Simulation summary

compound; space group; system; theory; theoretical band gap [eV]
yttrium zirconium nitride (YZr2N3); I4/mmm; (001) slab, 20.9 Å slab; hybrid DFT (HSE06); 0.0
francium tin iodide (Fr2SnI4); I4/mmm; (100) slab, 9.2 Å slab; DFT (PBEsol); 1.2